Computed values

formula; space group; system; theory; remark; mean electron mass [m_e]
LaYO3; P3m1; at 3 GPa; WC; -; 1.00
hexagonal ordered Mg₀.₅Zn₀.₅O; No. 187; under biaxial strain of -3% in the (0001) plane, other dimensions fixed; optB88-vdW; -; 0.26
cubic PbF₂; No. 225; -; GLLB-SC; -; 0.74
tetragonal Ca₂ZnN₂; No. 139; -; GLLB-SC; doubtful; 1.31